Calculated properties

crystal	symmetry	case	expt.	theory	result
Ba2GeTe2S2	P21/m	-	-	r2SCAN+rVV10	density 4.97 g/cm³; energy above competing phases -23 meV/atom; cohesive energy 4.34 eV/atom
SnSr₂	Pnma	-	-	r2SCAN+rVV10	shear modulus 16 GPa; Young's modulus 41 GPa
cadmium selenide	P6₃mc	-	CdSe (cadmoselite, wurtzite type, P63mc): density 5.66 g/cm³ (X-ray density)	r2SCAN+rVV10	density 5.60 g/cm³; energy above competing phases -376 meV/atom; cohesive energy 2.74 eV/atom
InSiS₃	P3̄1m	neutral S vacancy	-	DFT-r2SCAN	change of the net moment by a vacancy 0.00 μB
Zr2C	R-3m	-	-	DFT-r2SCAN	bulk modulus 122 GPa
Lu₄Te₄O₂₆S₄	P1̄	-	-	an optimally tuned hybrid (PBE-based, with a spin-orbit correction)	calculated excess of the least direct gap over the band gap, by the optimally tuned hybrid 0.00 eV
Mg8Cd16OSe15S8	P1	-	-	HSEsol	calculated band gap 2.16 eV
CdMgGe₂P₄	I4̄	-	-	DFT-HSE06	complexity factor of the holes in HSE06 1.0; hole mass in HSE06, in the lightest direction 0.38 mₑ; hole mass in HSE06, in the heaviest direction 0.58 mₑ; least vertical distance from the holes' band to the next, near its edge, in HSE06 0.11 eV; assured complexity factor of the holes in HSE06 1.0; assured density-of-states mass of the holes in HSE06 0.48 mₑ
Zn₃RhMg₂	R3̄m	-	-	DFT-r2SCAN	shear modulus 55 GPa; Young's modulus 140 GPa
Sn₈ZnBe₇As₁₆	I4̄	-	-	r2SCANh	net magnetic moment 0.00 μB/atom
rhombohedral Bi2Se3	R-3m	-	band gap 0.27 eV (tetradymite, 298 K)	SCAN	calculated band gap 0.58 eV
Cu₄NaSb₂	R3̄m	-	-	DFT-r2SCAN	volume 18.8 Å³/atom
RuMo₂Nb₃	Cmmm	-	-	DFT-r2SCAN	formation energy -0.23 eV/atom
Ta₅Ge₃	I4/mcm	(101) slab	-	DFT-r2SCAN	work function 4.22 eV
Ga₄HgAs₄S	Cm	-	-	r2SCAN+rVV10	density 5.85 g/cm³; energy above competing phases 16 meV/atom; cohesive energy 3.22 eV/atom
NaMnGe	P4/nmm	double counting: fixed, kelvin: 600	-	r2SCAN+DMFT at 600 K with a fixed double counting, paramagnetic	paramagnet's gap by DMFT 0.0 eV; paramagnet's largest lasting local moment along one axis by DMFT 3.30 μB; largest instantaneous local moment along one axis by DMFT 3.53 μB